DFT results

| Crystal | Symmetry | Functional | Formation energy [eV per atom] |
|---|---|---|---|
| BaZn2Sb2 | P-3m1 | PET-OMAD-S (machine-learned potential) | -0.5 |